Computed values

When interstitial Pt in Ga7AlAs8 (F-43m) (an ordered alloy) is calculated with DD-RSH-CAM, the d_NN(Pt–Ga) at q = 0 is 2.42 Å.